HISS run on O vacancy in the interfacial region between Al2O3 and the As-terminated In0.5Ga0.5As(001) substrate, 4.1 Å into the amorphous Al2O3 from interface 1, the upper As-terminated (001) face of In0.5Ga0.5As against Al2O3, at a site bonded to 3 Al (remark: one site in one model; shallow levels aren't counted) finished: stable charge across the gap of In0.5Ga0.5As = 0.00 e